First-principles data

Q: What does HSE06 give for Tc replacing In (Tc_In) in cubic InP (space group F-43m) (ground-state configuration in each charge state)?
A: The isotropic elastic dipole in charge state +2 with the Fermi level at the VBM (positive for lattice expansion) is -3.3 eV.

Q: What does r2SCAN give for Ge replacing B (Ge_B) in cubic BAs (ground-state configuration in each charge state) (remark: not checked against measurements)?
A: The isotropic elastic dipole in charge state +1 with the Fermi level at the VBM (positive for lattice expansion) is 14.4 eV.

Task: estimate the r2SCAN result for Pt replacing Ta (Pt_Ta) in cubic TaC (remark: not checked against measurements).
Answer: diagonal component of the isotropic elastic dipole tensor, P_11 = P_22 = P_33 (positive for lattice expansion) 2.5 eV

Q: What does r2SCAN give for vanadium replacing Ga in zinc-blende GaSb (space group F-43m) (ground-state configuration in each charge state) (remark: not checked against measurements)?
A: The triply degenerate eigenvalue of the elastic dipole tensor (q = 0, > 0 for dilatation of the crystal) is 0.9 eV.

Q: What does HSE06 give for Mo at a substitutional site (Mo_Ge) in diamond-cubic Ge (space group Fd-3m) (ground-state configuration in each charge state)?
A: The triply degenerate eigenvalue of the elastic dipole tensor (q = 0, > 0 for dilatation of the crystal) is 2.1 eV.

Q: What does r2SCAN give for interstitial Be in BN (space group F-43m) (in the lowest form on its migration path) (remark: not checked against measurements)?
A: The isotropic elastic dipole in charge state +2 with the Fermi level at the VBM (positive for lattice expansion) is 16.5 eV.

Task: estimate the r2SCAN result for interstitial Ge in zinc-blende GaP (space group F-43m) (in the lowest form on its migration path) (remark: a rival form or path lies close; not checked against measurements).
Answer: isotropic elastic dipole in charge state +2 with the Fermi level at the VBM (positive for lattice expansion) 13.9 eV

Q: What does r2SCAN give for an Ag interstitial (Ag_i) in fluorite CaF2 (in the lowest-lying minimum on its diffusion path) (remark: the supercell may bias an open shell's anisotropy; not checked against measurements)?
A: The triply degenerate eigenvalue of the elastic dipole tensor (q = 0, > 0 for dilatation of the crystal) is 13.7 eV.